Simulation summary

HSE06 run on monoclinic gallia, Bi dopant on a Ga site, energetically preferred configuration in each charge state (remark: not checked against measurements) finished: change in formation energy at a hydrostatic volume change of -1.5% (charge 0) = 292 meV, change in formation energy at a hydrostatic volume change of +1.5% (charge 0) = -287 meV, change in formation energy at -2% biaxial strain in the (001) plane (charge 0) = 586 meV, change in formation energy at +2% biaxial strain in the (001) plane (charge 0) = -606 meV, change in formation energy at -1% strain under uniaxial stress along [100] (charge 0) = 61 meV, change in formation energy at +1% strain under uniaxial stress along [100] (charge 0) = -61 meV
LC-ωPBE-D3(BJ)/SMD//B3LYP-D4 run on the aqueous reaction H2O2 + Ge(OH)(GeH3)2(SiH3) → H2O + Ge(OH)(GeH3)(SiH3)(OGeH3), undissociated molecules at 1 mol/L in pure water, no explicit solvent (remark: checked against only a few measurements) finished: Gibbs energy of reaction at 25 °C = -359.7 kJ/mol